DFT results

tetragonal MnNi2Al3 intermetallic (space group P4/mmm, #123), (110) surface, 5.9 Å thick film by PBEsol => magnetic moment per atom 0.4 μ_B/atom
monoclinic Pt6Ni2Al intermetallic (space group C2/m, #12), (001) surface, 7.7 Å thick film by PBEsol => magnetic moment per atom 0.0 μ_B/atom
tetragonal FePd2Cu intermetallic (space group I4/mmm, #139) by LDA (VWN) => magnetic moment per atom 0.9 μ_B/atom
orthorhombic NbCo6Al5 intermetallic (space group Cmmm, #65), (010) surface, 18.3 Å thick film by vdW-DF2 => magnetic moment per atom 0.1 μ_B/atom
tetragonal MgCe6Sn intermetallic (space group P4/mmm, #123) by r2SCAN => magnetic moment per atom 1.1 μ_B/atom
tetragonal TiMnO4 (titanium manganese oxide) (space group I-4m2, #119) by BLYP => magnetic moment per atom 0.5 μ_B/atom
tetragonal FPrS (space group P4/nmm, #129) by r2SCAN => magnetic moment per atom 0.7 μ_B/atom
orthorhombic MnFeGe (manganese iron germanide) (space group Pmmn, #59), (010) surface, 3.8 Å thick film by HSE12s => magnetic moment per atom 2.5 μ_B/atom
tetragonal Fe2CoPd3 intermetallic (space group P4/mmm, #123), (110) surface, 3.7 Å thick film by BLYP+SOC => magnetic moment per atom 1.5 μ_B/atom
orthorhombic BrClI10Mn4 (space group Imm2, #44) by HSE06 => magnetic moment per atom 1.0 μ_B/atom
trigonal Ti3Pd4In2 intermetallic (space group P-3m1, #164), (10-10) surface, 11.5 Å thick film by PBEsol => magnetic moment per atom 0.1 μ_B/atom
YFeIrSi2 (space group I-4m2), (100) surface, 8.0 Å film by r2SCAN => magnetic moment per atom 0.4 μ_B/atom
HfTi2VO8 (hafnium titanium vanadium oxide), (001) film, approximately 10 Å thick, indexed in the ordered unit cell, with S on the outermost O sites by r2SCAN => magnetic moment per atom 0.1 μ_B/atom
cubic IrCo2Ga intermetallic (space group F-43m, #216), (110) surface, 8.2 Å thick film by HSE06 => magnetic moment per atom 1.1 μ_B/atom
orthorhombic FePd3Cu intermetallic (space group Cmcm, #63) by LDA => magnetic moment per atom 0.8 μ_B/atom
trigonal BaIrPdO6 (barium iridium palladium oxide) (space group P312, #149), (11-20) surface, 10.5 Å thick film by r2SCAN => magnetic moment per atom 0.0 μ_B/atom
trigonal Ca2MnI6 (calcium manganese iodide) (space group P-31m, #162), sheet, 1 layer thick by HSEsol => magnetic moment per atom 0.6 μ_B/atom
tetragonal MnFe2Ni3 intermetallic (space group P4/mmm, #123), (101) surface, 4.8 Å thick film by PBEsol => magnetic moment per atom 1.9 μ_B/atom
orthorhombic RhCo6Pd intermetallic (space group Amm2, #38) by r2SCAN => magnetic moment per atom 1.6 μ_B/atom
Mg2Ru2Sn, (100) film, about 10 Å thick (on the ordered crystal's own axes), with Ag for the outermost Mg by PBEsol => magnetic moment per atom 0.1 μ_B/atom
triclinic As2CuMn2O8 (space group P-1, #2) by optB88-vdW => magnetic moment per atom 0.7 μ_B/atom
tetragonal TiNi3Al4 intermetallic (space group I4/mmm, #139), (100) surface, 7.7 Å thick film by HSEsol => magnetic moment per atom 0.3 μ_B/atom
monoclinic CrCo5 intermetallic (space group Cm, #8), (010) surface, 3.7 Å thick film by vdW-DF2 (remark: doubtful) => magnetic moment per atom 1.1 μ_B/atom
Fe4PtPd2Ni3 (space group P4mm) by PBEsol => magnetic moment per atom 1.4 μ_B/atom
monoclinic PbMn2I6 (lead manganese iodide) (space group C2/m, #12) by LDA => magnetic moment per atom 1.1 μ_B/atom
tetragonal NaPrO2 (sodium praseodymium oxide) (space group I41/amd, #141), (001) surface, 5.4 Å thick film by TASK => magnetic moment per atom 0.5 μ_B/atom
orthorhombic Fe4GeSiZr (space group Cmmm, #65) by LDA => magnetic moment per atom 0.6 μ_B/atom
TlCdCrCl6 (space group P312), (11-20) surface, 13.0 Å film by HSE12 => magnetic moment per atom 0.3 μ_B/atom
tetragonal Pt3Ni5 intermetallic (space group P4/mmm, #123), (110) surface, 9.4 Å thick film by r2SCAN => magnetic moment per atom 0.7 μ_B/atom
orthorhombic Mn3Pt2Ni5 intermetallic (space group Pmmm, #47), (110) surface, 6.3 Å thick film by r2SCAN => magnetic moment per atom 1.7 μ_B/atom
KMoPO5Cl (space group P4/nmm) by HISS => magnetic moment per atom 0.1 μ_B/atom
rhombohedral BaCoF6 (barium cobalt fluoride) (space group R-3m, #166) by PBEsol => magnetic moment per atom 0.1 μ_B/atom